{"compound": "Y4O2I3Br", "space_group": "Cm", "method": "vdW-DF-cx", "remark": "doubtful: it includes the strain energy of another functional's geometry", "energy of mixing from Y2OBr2 and Y2OI2 in the C2/m structure [meV/atom]": 3.352}